SnGe₄Si (space group Cm)
functional: GGA-PBEsol
GH: 42.39 GPa
Young's modulus (Voigt–Reuss–Hill average): 104.1 GPa
VRH Poisson's ratio: 0.228
HV (empirical estimate): 6.401 GPa
longitudinal sound velocity vl (polycrystalline): 4.890 km/s
polycrystalline transverse sound velocity: 2.904 km/s

vanadium oxide (VO) (space group P4/nmm)
functional: PBEsol+DMFT
largest lasting magnetic moment of any d shell in the paramagnetic regime: 0.538 Bohr magnetons
largest equal-time local magnetic moment of any d shell: 1.800 Bohr magnetons
quasiparticle mass renormalization: 1.851

intermetallic CoPt₃Ni₂(100) surface (space group C2/m), 12.9 Å thick film
functional: rev-vdW-DF2
WF: 5.5 eV

yttrium aluminum nitride (Y₃AlN) (space group Pm3̄m), Ge dopant on an Al site, on 1 of 7 sublattice sites
functional: r²SCAN
substitutional energy: -0.4 eV